First-principles data

Within vdW-DF3-opt2, Ti6TaMoCu4 (I4/mmm) (remark: doubtful: the cell and its end members may not have kept one structure) is found to have an energy of mixing from Ti3MoCu2 and Ti3TaCu2 in the P4/mmm structure of 22.11 meV/atom.